1. CrPt4 (space group P-1), -3.6% biaxial strain in the (100) plane, other dimensions held: LDA N(E) within ~0.4 eV of EF 1.093 states/eV per atom, largest local spin magnetic moment μ_spin 1.531 μB
2. La3Cu4Sn4 (space group I-43m): MS1 N(E) within ~0.4 eV of EF 0.584 states/eV per atom
3. NbMoW₂Ru₄Co₈ (space group I4mm), at 5 GPa: r2SCAN N(E) within ~0.4 eV of EF 0.765 states/eV per atom
4. UIrSi (space group Pnma): LDA N(E) within ~0.4 eV of EF 1.826 states/eV per atom, spin polarization near the Fermi level 36.88 %, largest local spin magnetic moment μ_spin 0.891 μB
5. VAu₂ (space group Cmcm): r2SCAN N(E) within ~0.4 eV of EF 0.591 states/eV per atom, largest local spin magnetic moment μ_spin 2.143 μB
6. In₅H₉ (space group I4mm): optB88-vdW N(E) within ~0.4 eV of EF 0.201 states/eV per atom
7. In₂GaAs₃ (space group C2/m), +2% biaxial strain in the (001) plane: TASK N(E) within ~0.4 eV of EF 0.273 states/eV per atom
8. SrLaCu₂Ge₁₂ (space group I4/mmm), -1% biaxial strain in the (100) plane: r2SCAN N(E) within ~0.4 eV of EF 0.370 states/eV per atom, ΔE vs. the undeformed cell 1.034 meV/atom, average in-plane stress (σxx + σyy)/2 (tensile > 0) -0.626 GPa
9. ordered In₀.₂₅Al₀.₇₅As (space group Pmmm): HSE06 N(E) within ~0.4 eV of EF 0.343 states/eV per atom
10. Cd4S3Te (space group C2/c): vdW-DF-cx N(E) within ~0.4 eV of EF 0.244 states/eV per atom
11. Sn₆Ge₇Pb₃ (space group Pm): vdW-DF-C09 N(E) within ~0.4 eV of EF 0.199 states/eV per atom
12. AlB2-type MnB2 (space group P6/mmm), +3.38% shear strain between [1-100] and [0001]: r2SCAN N(E) within ~0.4 eV of EF 0.145 states/eV per atom, ΔE vs. the undeformed cell 3.575 meV/atom, shear stress 4.277 GPa
13. Y₃NiLiCuAl₃ (space group P6̄2c), +1.6% biaxial strain in the (0001) plane: AM05 N(E) within ~0.4 eV of EF 0.811 states/eV per atom
14. Pt₃PdSe₈ (space group R3̄m): HSE06+D3(BJ) N(E) within ~0.4 eV of EF 0.065 states/eV per atom
15. La₄PS₇ (space group P4̄m2): PBEsol N(E) within ~0.4 eV of EF 0.173 states/eV per atom
16. La₃Co₂Sn₇ (space group Cmmm): WC N(E) within ~0.4 eV of EF 0.619 states/eV per atom